a lanthanum oxybromide/zirconium diselenide heterobilayer was studied in r2SCAN+rVV10 with HSE06 band edges, where its ΔE_c (LaOBr relative to ZrSe₂) equals 2.57 eV.
Within r2SCAN+rVV10, face-centered cubic platinum (100) grown on cubic potassium nickel trifluoride (100) is found to have a minimum atom–atom distance between film and substrate of 2.57 Å and a dipole potential step across the interface of 0.568 eV.
wurtz-stannite AgCd₂GaS₄ (110) grown on hexagonal tungsten disulfide (0001) was studied in r2SCAN+rVV10, where its ideal work of separation (W_sep) equals 0.247 J m⁻², its minimum atom–atom distance between film and substrate equals 3.10 Å and its dipole potential step across the interface equals 0.127 eV.
Within r2SCAN+rVV10 with HSE06 band edges, a cubic tantalum carbide (100)/tetragonal magnesium silicon arsenide (110) Schottky contact (remark: this method failed a lab check: a barrier's change between two metals on one substrate) is found to have a φ_Bn of 1.23 eV and a φ_Bp of 0.529 eV.
the iridium (111)–ML titanium trisulfide interface was studied in r2SCAN+rVV10 (remark: the sheet didn't stay whole), where its unrelaxed work of separation W_sep equals 2.63 J m⁻², its vertical separation d_z at the interface equals 2.19 Å, its work function Φ of the contact equals 5.62 eV and its shift of the vacuum level caused by the 2D overlayer equals -0.670 eV.
Within r2SCAN+rVV10 with HSE06 band edges, Pm-3m LaAlO3(110) on R-3 TiNb3O6(10-11) is found to have a ΔE_v (LaAlO₃ relative to TiNb₃O₆) of -2.98 eV and a ΔE_c (LaAlO₃ relative to TiNb₃O₆) of 0.539 eV.
Within r2SCAN+rVV10 with HSE06 band edges, I-4 Zr3Te(110) on Ia-3 Lu2O3(110) (remark: this method failed a lab check: a barrier's change between two metals on one substrate) is found to have a φ_Bn of 1.16 eV and a φ_Bp of 4.56 eV.
Within r2SCAN+rVV10 with HSE06 band edges, a H-phase Ti₂AlN (0001)/monoclinic boron carbide (010) Schottky contact (remark: this method failed a lab check: a barrier's change between two metals on one substrate) is found to have a φ_Bn of 2.31 eV and a φ_Bp of 1.48 eV.
cubic strontium chloride (111) on top of tetragonal lanthanum oxyfluoride (101) was studied in r2SCAN+rVV10 with HSE06 band edges, where its ΔE_v (SrCl₂ relative to LaOF) equals -0.897 eV and its ΔE_c (SrCl₂ relative to LaOF) equals -0.643 eV.
silver (111) in contact with sodium tantalate (120) was studied in r2SCAN+rVV10 (remark: this method failed a lab check: a work of adhesion's change between two substrates), where its separation work equals 0.440 J m⁻², its work of adhesion (capped at twice the metal surface energy) equals 0.440 J m⁻² and its equilibrium contact angle equals 130 °.
orthorhombic Nb₃B₄ (001) grown on chalcopyrite silver aluminum telluride (101) was studied in r2SCAN+rVV10 (remark: this method failed a lab check: work of separation), where its ideal work of separation (W_sep) equals 2.30 J m⁻².
Within r2SCAN+rVV10, Pm-3m MgPd(110) on Pm-3m MgAu(111), fit 3 is found to have an ideal work of separation (W_sep) of 2.11 J m⁻², a minimum atom–atom distance between film and substrate of 2.60 Å and a Φ(MgPd) − Φ(MgAu) of -0.281 eV.
hexagonal Nb₃Te₄ (101̄0) grown on rhombohedral lanthanum aluminate (101̄4) was studied in r2SCAN+rVV10 (remark: this method failed a lab check: work of separation), where its ideal work of separation (W_sep) equals 1.40 J m⁻².
Within r2SCAN+rVV10 with HSE06 band edges, an orthorhombic nickel monosilicide (011)/orthorhombic SrCaSn (100) Schottky contact, coincidence cell 4 (remark: this method failed a lab check: a barrier's change between two metals on one substrate) is found to have a φ_Bn of 0.325 eV and a φ_Bp of 0.294 eV.
a film of CuHf on alumina was studied in DFT (r2SCAN) (remark: a learned potential made the glass; this method failed a lab check: effective work function on HfO₂), where its effective work function equals 3.71 eV.
The (010) surface of Fe8Co2Ga (C2/m) was studied in DFT (r2SCAN), where its electron work function equals 3.8 eV.